{"compound": "Cu2Sc5Te", "space_group": "#140", "method": "r²SCAN", "ρλ figure of merit along the worst transport axis [×10⁻¹⁶ Ω m²]": 99.8}
{"compound": "C4N3Ti8", "space_group": "#12", "method": "r²SCAN", "ω_p [eV]": 3.55, "√⟨v_F²⟩ [×10⁵ m/s]": 4.17, "resistivity–mean free path product (ρλ) [×10⁻¹⁶ Ω m²]": 17.7, "lowest plasma frequency ω_p [eV]": 3.31, "maximum plasma frequency [eV]": 3.85, "ρλ along the most favorable axis [×10⁻¹⁶ Ω m²]": 15.9}
{"compound": "Zn2FeAl3O8", "space_group": "R-3m", "method": "r2SCAN+U", "volume per atom [Å3/atom]": 9.8}
{"compound": "Ba2F11Ni2Rb", "space_group": "#139", "method": "r2SCAN+U", "largest on-site spin moment (sphere-integrated) [Bohr magnetons]": 0.90}